DFT results

Within rev-vdW-DF2, the reaction N2O* → N2* + O* on Ru(0001) precovered with 3.1 Me-amd per nm² (1.59 nm² cell, Me-amd: N,N'-dimethylacetamidinate) (remark: not checked against measurements) is found to have a reaction energy at infinite separation of the adsorbed species of -2.84 eV.